Simulation summary

RPBE ΔSCF on r²SCAN+rVV10 geometries run on bare RuAl(110), surface Ru atom (bonded to 6 Al and 4 Ru, and to F of the adsorbate; level with the adsorbate-free surface's top heavy atom; one of 2 alike) beside reacted SF6 (split into F3S (on Ru), 2 × F (on Al and Ru) and F (on Al)), coverage 1.00 per nm² (remark: its lab check passed, but had no case like this; other products may be lower) finished: core-level Ru 3d5/2 binding-energy shift (relative to the substrate's own line) = -0.11 eV